Calculated properties

Q: What does r2SCAN with HSE06 band edges give for VNi2 on α-Ga2O3(11-20) (remark: this method failed its lab check)?
A: The electron barrier height is 0.50 eV and the hole barrier height is 4.13 eV.

Q: What does r2SCAN with HSE06 band edges give for the InAlP2(110)/Ba interface (remark: this method failed a lab check: a barrier's change between two contacts on one III–V crystal; this method failed a lab check: a barrier's change between two nitrides or other such compounds on Si or Ge)?
A: The electron barrier height is 0.77 eV and the hole barrier height is 1.47 eV.

Task: estimate the r2SCAN+rVV10 result for the AlAs(110)/Nd2S3(101) interface.
Answer: interfacial work of separation 0.78 J/m2, shortest interfacial contact distance 2.30 Å and interface dipole 0.80 eV

Task: estimate the r2SCAN+rVV10 result for the β-MoTe2(001)/TeO2(101) interface (remark: this method failed a lab check: work of separation).
Answer: interfacial work of separation 0.25 J/m2

Q: What does r2SCAN+rVV10 with HSE06 band edges give for Pmc21 AlInN2(100) [wurtzite (11-20)] on P-3m1 La2O2S(01-11)?
A: The valence band offset Ev(AlInN2) − Ev(La2O2S) is 0.37 eV and the conduction band offset Ec(AlInN2) − Ec(La2O2S) is -1.20 eV.

Task: estimate the r²SCAN result for the a-HfSiO4/largely disordered CaIr interface (remark: a learned potential made the glass; this method failed its lab check).
Answer: effective work function 3.712 eV

Task: estimate the r2SCAN+rVV10 result for the BaHCl(001)/GaAs(110) interface.
Answer: interfacial work of separation 0.20 J/m2, shortest interfacial contact distance 3.34 Å and interface dipole 0.00 eV

Task: estimate the HSE06 + SOC result for the interface of In0.4375Ga0.5625P0.875Sb0.125 with Al0.375Ga0.625As0.625P0.375 grown on GaAs(001).
Answer: conduction band offset Ec(Al0.375Ga0.625As0.625P0.375) − Ec(In0.4375Ga0.5625P0.875Sb0.125) 0.124 eV, valence band offset Ev(In0.4375Ga0.5625P0.875Sb0.125) − Ev(Al0.375Ga0.625As0.625P0.375) 0.269 eV, computed Eg(In0.4375Ga0.5625P0.875Sb0.125) 1.486 eV and computed Eg(Al0.375Ga0.625As0.625P0.375) 1.879 eV

Task: estimate the r2SCAN+rVV10 result for the rhombohedral Ga2O3(01-12)/Ta3N5(110) interface.
Answer: interfacial work of separation 1.75 J/m2, shortest interfacial contact distance 1.87 Å and interface dipole -0.28 eV

Q: What does r2SCAN+rVV10 give for the AlAs(110)/SrWO4(001) interface?
A: The interfacial work of separation is 0.85 J/m2, the shortest interfacial contact distance is 1.86 Å and the interface dipole is 0.97 eV.

Task: estimate the r2SCAN+rVV10 with HSE06 band edges result for HoMg(100)/BaO2(001) (remark: this method failed a lab check: a barrier's change between two metals on one substrate; 4f levels left out).
Answer: electron barrier height -0.50 eV and hole barrier height 4.36 eV

Q: What does r2SCAN+rVV10 give for Immm Rb2PtS2(001) on I-42m Cu2CdGeTe4(110)?
A: The interfacial work of separation is 0.69 J/m2, the shortest interfacial contact distance is 2.24 Å and the interface dipole is -2.92 eV.

Q: What does r2SCAN+rVV10 give for P-4m2 Si3Ge(112) [diamond structure (110)] on Fm-3m Mg2Si(110)?
A: The interfacial work of separation is 1.89 J/m2, the shortest interfacial contact distance is 2.39 Å and the interface dipole is 1.06 eV.

Q: What does r²SCAN give for the a-HfO2/largely disordered Hf3Be interface, with 4.5 interfacial O atoms per nm² (remark: a learned potential made the glass)?
A: The vacuum work function of the separated metal slab is 3.593 eV.

Q: What does r2SCAN with HSE06 band edges give for the 6H-SiC(0001)/Nb3Ge interface (remark: this method failed its lab check)?
A: The electron barrier height is 0.83 eV and the hole barrier height is 2.08 eV.

Q: What does r2SCAN+rVV10 give for Ni(111)/MgTiO3(10−14) (ilmenite type) (remark: this method failed a lab check: a work of adhesion's change between two substrates)?
A: The interfacial work of separation is 1.24 J/m2, the W_adh (upper limit 2 × metal surface energy) is 1.24 J/m2 and the contact angle is 120 deg.